1. Mo2Si3Ta2W in C2/c, point defect Hf_Ta, 1 out of 8: PBEsol DOS within ~0.4 eV of EF 0.503 states/eV per atom
2. ClNaO2 (110) surface in C2/c, slab thickness = 12.9 Å: HISS (remark: doubtful: it includes the strain energy of another functional's geometry) surface energy per unit area 0.1 J m-2
3. TaWS3Se, neutral W vacancy in a sheet, 36-atom cell: PBEsol (remark: doubtful) work function Φ 5.5 eV
4. Al4NbNi2Ta in Cm, point defect W_Ta, 1 out of 4: r2SCAN DOS within ~0.4 eV of EF 0.670 states/eV per atom
5. Zr4CoCu3 in Pmm2, neutral Zr vacancy (next to 7 Cu), 32-atom cell: PBEsol DOS within ~0.4 eV of EF 0.981 states/eV per atom
6. CaSr2 (110) surface in I4/mmm, slab thickness = 5.8 Å: PBEsol surface energy per unit area 0.4 J m-2
7. AsIPb2 in R3m, neutral point defect H_i, 28-atom cell, chemical potentials of the pure elements: PET-MAD-S 1.6 (machine-learned potential) formation energy E_f 0.4 eV
8. AgGaMgPt (110) surface in F-43m, slab thickness = 8.9 Å: MS-PBEl DOS within ~0.2 eV of EF 0.361 states/eV per atom
9. Ag14AlMg in Amm2, neutral point defect v_Ag (site 2 of 7), 32 atoms per supercell: AM05 (remark: doubtful) DOS within ~0.4 eV of EF 0.311 states/eV per atom
10. AsCu5Sn in P4/mmm, neutral point defect v_As, 28-atom cell, chemical potentials of the pure elements: TM (remark: doubtful: it includes the strain energy of another functional's geometry) formation energy E_f 1.9 eV
11. SbSe2 in C2/m: HSE06+D3 calculated smallest valence-to-conduction band gap at the same k-point 1.424 eV
12. GeSeZn in P3m1: vdW-DF3-opt2 calculated band gap 0.0 eV